According to GGA-PBEsol, the band of the O-H stretch of hydrogen-bonded OH bonded to Si and Ta (one mode per cell) at the reacting site before the step Ta-O-H* + HfCl4 → Ta-O-HfCl3* + HCl (earlier: TaCl5 binds at O-H and loses Cl as HCl, then H2O replaces the grafted group's Cl with OH, releasing HCl (four times)) on α-cristobalite SiO₂(101) slab bearing 4.9 single silanols (≡Si-OH) per square nanometer of surface (1.6 nm² surface cell) (remark: not checked against measurements; rough, from few k-points) has a sum of the two in-plane components of the infrared intensity per cell of 55 km/mol.
At the rev-vdW-DF2 level, the band of the Si-H stretch of SiH bonded to Ge and two Si (one mode per cell) at the reacting site after the step B2H6(g) → BH3* + BH3(g) (at two bonded surface atoms (bare Ge and bare Ge)) on otherwise H-covered Si(110) (1.3 nm² cell) (remark: not checked against measurements; the product may have lower forms) shows an IR band intensity per simulation cell (electric field along the surface normal) of 7.0 km/mol.
According to rev-vdW-DF2, the band of the bend of NH bonded to two Si (2 modes per cell) at the reacting site before the step Ru(chd)(CO)3 → Ru(chd)(CO)2* + CO (chd = 1,3-cyclohexadiene) on β-Si₃N₄(0001) with NH₂ and NH coverages of 6.0 and 6.0 nm⁻² (1.5 nm² surface cell) (remark: not checked against measurements) has an IR band intensity per simulation cell (electric field along the surface normal) of 22 km/mol.
According to r2SCAN+rVV10, the band of the O-H stretch of OH bonded to Ga and Zn (one mode per cell) at the reacting site after the step O-H* + O-AlCl2* → (O)2AlCl* + HCl (earlier: AlCl3 monomer binds at O-H and loses Cl as HCl) on amorphous InGaZnO₄ with a surface OH density of 6.9 nm⁻² (1.2 nm² surface cell) (remark: not checked against measurements; one small patch, and a learned potential made the glass; other bonds also changed, which the equation doesn't show; the product may have lower forms) has an IR band intensity per simulation cell (electric field along the surface normal) of 6.5 km/mol.